DFT results

1. α-cristobalite SiO2(101) with 4.9 single silanols per nm², reaction O-P(NMe2)2* + H2O → O-P(NMe2)(OH)* + HNMe2 (co-reactant's ligand exchange; following O-H* + P(NMe2)3 → O-P(NMe2)2* + HNMe2; the grafted P is bonded to one O of the surface), 1.63 nm² cell: transition-state theory on r2SCAN+rVV10 (remark: this method missed its lab check on barriers; a higher saddle may lie on the way; a lower path may exist) log_10 r for barrier crossing from the gas phase (r in s⁻¹ per unoccupied site, p = 1 Torr, T = 100 °C) -8.9, log_10 r for barrier crossing from the gas phase (r in s⁻¹ per unoccupied site, p = 1 Torr, T = 200 °C) -6.4, log_10 r for barrier crossing from the gas phase (r in s⁻¹ per unoccupied site, p = 1 Torr, T = 300 °C) -4.7, log_10 r for barrier crossing from the gas phase (r in s⁻¹ per unoccupied site, p = 1 Torr, T = 400 °C) -3.5, log10 of the rate constant (s⁻¹) for reaction from the adsorbed state at 100 °C -8.2, log10 of the rate constant (s⁻¹) for reaction from the adsorbed state at 200 °C -3.6
2. H-covered Ge(001)-2×1, reaction SnCl2(g) + H* → SnHCl2* (insertion in a surface bond) at a surface Sn atom next to Ge, surface supercell of 2.56 nm²: transition-state theory on r2SCAN+rVV10 (remark: not checked against measurements) lg(r/s⁻¹) per free surface site, gas → TS, 1 Torr, 300 °C -2.6, lg(r/s⁻¹) per free surface site, gas → TS, 1 Torr, 400 °C -2.0, lg(r/s⁻¹) per free surface site, gas → TS, 1 Torr, 500 °C -1.6, log10 of the rate constant in s⁻¹ from the adsorbed state at 300 °C 2.3, log10 of the rate constant in s⁻¹ from the adsorbed state at 400 °C 3.8, log10 of the rate constant in s⁻¹ from the adsorbed state at 500 °C 5.0
3. (0001)-oriented α-Al2O3 with a hydroxylated surface, 15.3 bridge-bonded OH per nm², reaction O-AlMeCl* + O3 → O-AlCl(CH2-OOOH)* (oxidant's insertion; following O-H* + AlMe2Cl → O-AlMeCl* + CH4; the grafted Al is bonded to one O and two OH of the surface), surface supercell of 1.37 nm²: transition-state theory on RPBE//r2SCAN+rVV10 (remark: not checked against measurements; a barrierless path may exist; one determinant describes ozone poorly) lg(r/s⁻¹) per free surface site, gas → TS, 1 Torr, 100 °C -6.3, lg(r/s⁻¹) per free surface site, gas → TS, 1 Torr, 200 °C -4.6, lg(r/s⁻¹) per free surface site, gas → TS, 1 Torr, 300 °C -3.5, lg(r/s⁻¹) per free surface site, gas → TS, 1 Torr, 400 °C -2.6
4. β-Si3N4(0001) with 6.0 NH2 and 6.0 NH per nm², etch step (*N)2(*NH)Si(CF3) + HCl(g) → (*N)2(*NH)SiCl + CHF3(g) (HCl replacing CF3), 1.50 nm² cell: transition-state theory on HSE06-D3(BJ)//r2SCAN+rVV10 with a ωB97M-V cluster correction (remark: r2SCAN+rVV10 missed its lab check on barriers; a higher saddle may lie on the way) common logarithm of the rate in s⁻¹ per empty site for crossing the barrier from the gas at 1 Torr and 250 °C -18.3, common logarithm of the rate in s⁻¹ per empty site for crossing the barrier from the gas at 1 Torr and 600 °C -9.6
5. 4H-SiC(0001), with one OH on each top Si atom, reaction O-H* + InMe3 → O-InMe2* + CH4 (first ligand exchange), 0.98 nm² cell: transition-state theory on rev-vdW-DF2//r2SCAN+rVV10 (remark: r2SCAN+rVV10 missed its lab check on barriers; on the hexagonally stacked one of this polytype's two terraces) log_10 r for barrier crossing from the gas phase (r in s⁻¹ per unoccupied site, p = 1 Torr, T = 100 °C) -0.2, log_10 r for barrier crossing from the gas phase (r in s⁻¹ per unoccupied site, p = 1 Torr, T = 200 °C) -0.3, log_10 r for barrier crossing from the gas phase (r in s⁻¹ per unoccupied site, p = 1 Torr, T = 300 °C) -0.3, log_10 r for barrier crossing from the gas phase (r in s⁻¹ per unoccupied site, p = 1 Torr, T = 400 °C) -0.3, log10 of the rate constant (s⁻¹) for reaction from the adsorbed state at 100 °C 6.4, log10 of the rate constant (s⁻¹) for reaction from the adsorbed state at 200 °C 7.7
6. diamond (110) (H-terminated apart from the reacting site), reaction H(g) + F* → HF(g) (abstraction by a radical) at a surface C atom, H adsorbed on a neighbouring C atom, 1.07 nm² slab cell: transition-state theory on HSE06-D3(BJ)//r2SCAN+rVV10 (remark: r2SCAN+rVV10 missed its lab check on barriers) lg(r/s⁻¹) per free surface site, gas → TS, 1 Torr, 700 °C 1.2, lg(r/s⁻¹) per free surface site, gas → TS, 1 Torr, 900 °C 2.0, lg(r/s⁻¹) per free surface site, gas → TS, 1 Torr, 1100 °C 2.6
7. Ge(111) surface with each topmost Ge atom bonded to one H atom, etch step (*Ge)GeH2(OH) + HCl(g) → *GeH + GeH2Cl(OH)(g) (HCl breaking the last Ge-Ge back bond), in-plane cell area of 1.25 nm²: transition-state theory on rev-vdW-DF2//r2SCAN+rVV10 (remark: r2SCAN+rVV10 missed its lab check on barriers) common logarithm of the rate in s⁻¹ per empty site for crossing the barrier from the gas at 1 Torr and 25 °C -15.4, common logarithm of the rate in s⁻¹ per empty site for crossing the barrier from the gas at 1 Torr and 250 °C -7.7, common logarithm of the rate in s⁻¹ per empty site for crossing the barrier from the gas at 1 Torr and 600 °C -3.5, log10 of the rate constant in s⁻¹ for reaction from the adsorbed state at 25 °C -12.1, log10 of the rate constant in s⁻¹ for reaction from the adsorbed state at 250 °C -1.8, log10 of the rate constant in s⁻¹ for reaction from the adsorbed state at 600 °C 3.7
8. hydroxylated monoclinic HfO2(-111) with 2.3 terminal OH, 2.3 bridging OH and 2.3 H2O per nm², reaction O-H* + GaMe3 → O-GaMe2* + CH4 (first ligand exchange), surface supercell of 1.31 nm²: transition-state theory on ωB97M-V//r2SCAN+rVV10 (remark: r2SCAN+rVV10 missed its lab check on barriers) lg(r/s⁻¹) per free surface site, gas → TS, 1 Torr, 200 °C 2.5, lg(r/s⁻¹) per free surface site, gas → TS, 1 Torr, 300 °C 2.1, lg(r/s⁻¹) per free surface site, gas → TS, 1 Torr, 400 °C 1.8
9. Si(110) surface with each topmost Si atom bonded to one H atom, etch step (*Si)(*SiH)2Si• + CHF3(g) → (*Si)(*SiH)2SiF + CHF2(g) (the dangling bond taking F from CHF3), in-plane cell area of 1.25 nm²: transition-state theory on RPBE//r2SCAN+rVV10 (remark: r2SCAN+rVV10 missed its lab check on barriers; semilocal DFT tends to lower or remove radicals' barriers) common logarithm of the rate in s⁻¹ per empty site for crossing the barrier from the gas at 1 Torr and 25 °C -16.9, common logarithm of the rate in s⁻¹ per empty site for crossing the barrier from the gas at 1 Torr and 250 °C -8.3, common logarithm of the rate in s⁻¹ per empty site for crossing the barrier from the gas at 1 Torr and 600 °C -3.4
10. a-Si2N2O slab carrying 1.7 NH2, 3.4 OH and 3.4 NH per nm² of surface, etch step (*NH)2(*O)SiF + H2O(g) → (*NH)2SiF(OH) + *OH (H2O breaking the Si-O back bond), Si–F = 1.59 Å, Si–O = 1.64 Å and Si–N = 1.69/1.71 Å at the reacting Si before scission of its 1.64 Å bond, 1.18 nm² supercell: transition-state theory on HSE06-D3(BJ)//r2SCAN+rVV10 (remark: r2SCAN+rVV10 missed its lab check on barriers; a lower path may exist; its edge-sharing tetrahedra may be unusually reactive; one patch of a glass that a learned potential made; one site of one small amorphous model; the surface is metastable, as it has a lower form) common logarithm of the rate in s⁻¹ per empty site for crossing the barrier from the gas at 1 Torr and 25 °C -22.9, common logarithm of the rate in s⁻¹ per empty site for crossing the barrier from the gas at 1 Torr and 250 °C -12.1, common logarithm of the rate in s⁻¹ per empty site for crossing the barrier from the gas at 1 Torr and 600 °C -6.3, log10 of the rate constant in s⁻¹ for reaction from the adsorbed state at 25 °C -19.9, log10 of the rate constant in s⁻¹ for reaction from the adsorbed state at 250 °C -5.9, log10 of the rate constant in s⁻¹ for reaction from the adsorbed state at 600 °C 1.6
11. anatase TiO2(001) hydroxylated to 4.7 terminal OH per nm², etch step *Ti + *OH + HCl(g) → *Ti-Cl + H2O(g) (HCl turning OH into H2O), cell area 1.28 nm²: transition-state theory on RPBE//r2SCAN+rVV10 (remark: not checked against measurements; the products lie above the transition state) log10 of the pseudo-first-order rate constant in s⁻¹ per free site, from the gas at 1 Torr and 25 °C -6.7, log10 of the pseudo-first-order rate constant in s⁻¹ per free site, from the gas at 1 Torr and 250 °C -3.1, log10 of the pseudo-first-order rate constant in s⁻¹ per free site, from the gas at 1 Torr and 600 °C -1.2, log10 of the rate constant (s⁻¹) from the adsorbed state at 25 °C 0.4, log10 of the rate constant (s⁻¹) from the adsorbed state at 250 °C 5.3
12. chlorine-passivated Si0.5Ge0.5(100)-2×1 surface with a single Cl bonded to every dimer atom, etch step (*Si)2SiCl2 + HCl(g) → (*Si)SiCl3 + *SiH (HCl breaking the Si-Si back bond; once the site has reacted with 1 Cl2), Si site with initial bond lengths Si–Cl 2.04 and 2.06 Å, Si–Si 2.33 and 2.33 Å, cleavage of the 2.33 Å bond, 1.22 nm² surface cell: transition-state theory on HSE06-D3(BJ)//r2SCAN+rVV10 with a ωB97M-V cluster correction (remark: r2SCAN+rVV10 missed its lab check on barriers; includes the strain of a crowded layer; one random arrangement of the alloy) common logarithm of the rate in s⁻¹ per empty site for crossing the barrier from the gas at 1 Torr and 25 °C -29.7, common logarithm of the rate in s⁻¹ per empty site for crossing the barrier from the gas at 1 Torr and 250 °C -15.9, common logarithm of the rate in s⁻¹ per empty site for crossing the barrier from the gas at 1 Torr and 600 °C -8.5, log10 of the rate constant in s⁻¹ for reaction from the adsorbed state at 25 °C -23.3, log10 of the rate constant in s⁻¹ for reaction from the adsorbed state at 250 °C -8.6
13. clean In0.5Ga0.5As(110), etch step NF3(g) → F (on 1 In) + NF2 (on 1 As) (NF3 breaking its N-F bond), in-plane cell area of 1.46 nm²: transition-state theory on r2SCAN+rVV10 (remark: not checked against measurements; the alloy is an ordered stand-in) common logarithm of the rate in s⁻¹ per empty site for crossing the barrier from the gas at 1 Torr and 25 °C 4.6, common logarithm of the rate in s⁻¹ per empty site for crossing the barrier from the gas at 1 Torr and 250 °C 3.8, common logarithm of the rate in s⁻¹ per empty site for crossing the barrier from the gas at 1 Torr and 600 °C 3.5, log10 of the rate constant in s⁻¹ for reaction from the adsorbed state at 25 °C 11.4, log10 of the rate constant in s⁻¹ for reaction from the adsorbed state at 250 °C 11.8, log10 of the rate constant in s⁻¹ for reaction from the adsorbed state at 600 °C 12.0
14. clean GaSb(110), etch step HF(g) → F (on 1 Ga) + H (on 1 Sb) (HF splitting its H-F bond, starting over Ga and Sb), in-plane cell area of 1.58 nm²: transition-state theory on HSE06-D3(BJ)//r2SCAN+rVV10 (remark: not checked against measurements) common logarithm of the rate in s⁻¹ per empty site for crossing the barrier from the gas at 1 Torr and 25 °C 0.8, common logarithm of the rate in s⁻¹ per empty site for crossing the barrier from the gas at 1 Torr and 250 °C 1.7, common logarithm of the rate in s⁻¹ per empty site for crossing the barrier from the gas at 1 Torr and 600 °C 2.3, log10 of the rate constant in s⁻¹ for reaction from the adsorbed state at 25 °C 3.8, log10 of the rate constant in s⁻¹ for reaction from the adsorbed state at 250 °C 7.4, log10 of the rate constant in s⁻¹ for reaction from the adsorbed state at 600 °C 9.3
15. α-AlF3 (01-12) surface with one additional AlF3 unit on it, ligand transfer F* + SnCl4 → Cl* + SnFCl3, which hands Cl to the added Al atom (originally bonded to 5 F), cell area 1.92 nm²: transition-state theory on HSE06-D3(BJ)//r2SCAN+rVV10 (remark: r2SCAN+rVV10 missed its lab check on barriers; a lower path may exist; the products lie above the transition state) log10 of the pseudo-first-order rate constant in s⁻¹ per free site, from the gas at 1 Torr and 250 °C -4.6, log10 of the pseudo-first-order rate constant in s⁻¹ per free site, from the gas at 1 Torr and 350 °C -3.6, log10 of the rate constant (s⁻¹) from the adsorbed state at 150 °C -8.5, log10 of the rate constant (s⁻¹) from the adsorbed state at 250 °C -4.3, log10 of the rate constant (s⁻¹) from the adsorbed state at 350 °C -1.4
16. H-covered GaP(001)-2×2, reaction Ga(CH3)3(g) + H* → Ga(CH3)2* + CH4(g) (exchange with a surface group; the molecule's C atom bonds to the surface group's H atom, and the rest of the molecule stays on the surface) at a surface P atom, one H on each dimer, 1.18 nm² cell: transition-state theory on RPBE//r2SCAN+rVV10 (remark: not checked against measurements) lg(r/s⁻¹) per free surface site, gas → TS, 1 Torr, 400 °C -6.8, lg(r/s⁻¹) per free surface site, gas → TS, 1 Torr, 550 °C -5.5, lg(r/s⁻¹) per free surface site, gas → TS, 1 Torr, 700 °C -4.6